First-principles data

When monoclinic C12H20N2O2 (C2/c, no. 15) is calculated with r²SCAN+rVV10, the electron mass (at 2° from the normal to the bc plane) is 11 m_e, the electron mass (at 2° from c) is 19 m_e and the electron mass (along b) is 44 m_e. We ran r2SCAN meta-GGA on rhombohedral Sc2Ag2C (R-3m, no. 166) and found that its field gradient Vzz (C) is 0.95 ×10²¹ V/m² and its field gradient's asymmetry (C) is 0.00. We ran r2SCAN meta-GGA on tetragonal PtAu2 (I4/mmm, no. 139) and found that its volume is 16.7 Å³ per atom. When hexagonal YHfCu2Ga2 (P-6m2, no. 187) is calculated with r2SCAN meta-GGA, the quadrupole coupling size (Ga) is 41.0 MHz and the highest NQR line (Ga) is 20.5 MHz. We ran r2SCAN meta-GGA on tetragonal Ti4InGa5 (P4/m, no. 83) and found that its resistivity times mean free path along worst axis is 20.5 ×10⁻¹⁶ Ω m². We ran r2SCAN meta-GGA on cubic La4Ir3 (I-43d, no. 220) and found that its states at the Fermi level is 0.67 per eV per atom. When orthorhombic LaTeI (Pmmn, no. 59) is calculated with r²SCAN+rVV10, the volume is 43.0 Å³ per atom. When tetragonal Hf2PdH2 (I4/mmm, no. 139) is calculated with r2SCAN meta-GGA, the reflectance (450 nm) is 30 %, the reflectance (550 nm) is 39 %, the reflectance (633 nm) is 48 % and the reflectance (650 nm) is 50 %. We ran r2SCAN meta-GGA on tetragonal Sc2RuGe2 (P4/mbm, no. 127) and found that its unscreened plasma energy of free electrons is 3.28 eV, its least unscreened plasma energy over polarisations is 2.31 eV, its lowest plasmon is 18.01 eV, its sunlight absorbed by an opaque piece is 49 %, its daylight through a 10 nm film is 23 % and its width of hyperbolic range is 0.23 eV. We ran r2SCAN meta-GGA on tetragonal CeOs2Si2 (I4/mmm, no. 139) and found that its calculated band gap with spin-orbit coupling is 0.00 eV. When In4Sn3Bi2 (C2/m) is calculated with r²SCAN+rVV10, the volume is 28.5 Å³ per atom. When cubic SrCa3Cu (Pm-3m, no. 221) is calculated with r2SCAN meta-GGA, the reflectance (450 nm) is 63 %, the reflectance (550 nm) is 67 %, the reflectance (633 nm) is 69 % and the reflectance (650 nm) is 69 %.